Simulation summary

Calculations on MnIrGa [#62] with DFT (r2SCAN) yield a largest spin magnetic moment in an atom-centered sphere of 3.74 μ_B and an altermagnetic stabilisation energy, min E_other − min EAM of -17 meV per magnetic atom.
With DFT (r2SCAN), we obtain for NiTeSe2 [#166] a largest spin magnetic moment in an atom-centered sphere of 0.71 μ_B.
Calculations on Ca2Mn2N3 [#12] with DFT (r2SCAN) yield a largest spin magnetic moment in an atom-centered sphere of 2.84 μ_B.
With DFT (r2SCAN), we obtain for NbMn4Sn [#216] a largest spin magnetic moment in an atom-centered sphere of 2.76 μ_B and an altermagnetic stabilisation energy, min E_other − min EAM of -83 meV per magnetic atom.
Calculations on ZnMn2O4 [I41/a] with r²SCAN+U yield a largest spin magnetic moment in an atom-centered sphere of 3.33 μ_B, an average spin splitting in the highest 1 eV of occupied states of 0.174 eV, a mean spin-splitting energy over the first 1 eV of the unoccupied bands of 0.13 eV and an altermagnetic stabilisation energy, min E_other − min EAM of 3.7 meV per magnetic atom.
Calculations on KFe(HPO3)2 [#186] with r²SCAN+U yield a largest spin magnetic moment in an atom-centered sphere of 4.09 μ_B and an altermagnetic stabilisation energy, min E_other − min EAM of -9.2 meV per magnetic atom.
With DFT (r2SCAN), we obtain for Mg3Ti2VN6 [#2] a largest spin magnetic moment in an atom-centered sphere of 0.70 μ_B.
Calculations on Sc5In [#65] with DFT (r2SCAN) yield a largest spin magnetic moment in an atom-centered sphere of 0.45 μ_B.
With DFT (r2SCAN), we obtain for Y4Ga2S [#12] a largest spin magnetic moment in an atom-centered sphere of 0.11 μ_B.
With r²SCAN+U, we obtain for NaMn2VF8 [#65] a largest spin magnetic moment in an atom-centered sphere of 4.23 μ_B.
Calculations on LiBaGdS3 [#63] with DFT (r2SCAN) yield a largest spin magnetic moment in an atom-centered sphere of 6.96 μ_B and an altermagnetic stabilisation energy, min E_other − min EAM of -1.0 meV per magnetic atom.
With DFT (r2SCAN), we obtain for RuOF2 [#14] a largest spin magnetic moment in an atom-centered sphere of 0.69 μ_B and an altermagnetic stabilisation energy, min E_other − min EAM of -105 meV per magnetic atom.
Calculations on Co4RuGa5 [#123] with DFT (r2SCAN) yield a largest spin magnetic moment in an atom-centered sphere of 0.83 μ_B.
Calculations on Sr5Ge2Bi2 [#64] with r²SCAN+rVV10 yield a largest spin magnetic moment in an atom-centered sphere of 0.15 μ_B and an altermagnetic stabilisation energy, min E_other − min EAM of -6.7 meV per magnetic atom.
With r²SCAN+U, we obtain for FeSn2F11 [Ibam] a largest spin magnetic moment in an atom-centered sphere of 4.09 μ_B.
Calculations on Ti2V4As3N3 [#15] with DFT (r2SCAN) yield a largest spin magnetic moment in an atom-centered sphere of 1.01 μ_B.
Calculations on PbCuAs2O7 [P21/c] with r²SCAN+U yield a largest spin magnetic moment in an atom-centered sphere of 0.73 μ_B and an altermagnetic stabilisation energy, min E_other − min EAM of -0.2 meV per magnetic atom.
With DFT (r2SCAN), we obtain for Y3Co2Ag [#123] a largest spin magnetic moment in an atom-centered sphere of 1.45 μ_B.
Calculations on TlMn2InBr8 [#12] with r²SCAN+U+rVV10 yield a largest spin magnetic moment in an atom-centered sphere of 4.37 μ_B.
Calculations on TlCoHfS3 [#11] with DFT (r2SCAN) yield a largest spin magnetic moment in an atom-centered sphere of 1.72 μ_B.
Calculations on Co2VS3 [P21/m] with r²SCAN+rVV10 yield a largest spin magnetic moment in an atom-centered sphere of 1.82 μ_B.
Calculations on MoFeB [Pnma] with DFT (r2SCAN) yield a largest spin magnetic moment in an atom-centered sphere of 2.15 μ_B and an altermagnetic stabilisation energy, min E_other − min EAM of -1.3 meV per magnetic atom.
Calculations on filled skutterudite CeRu4Sb12 with DFT (r2SCAN) yield a largest spin magnetic moment in an atom-centered sphere of 1.05 μ_B.
Calculations on CrCm6Si2S14 [#143] with DFT (r2SCAN) yield a largest spin magnetic moment in an atom-centered sphere of 6.70 μ_B.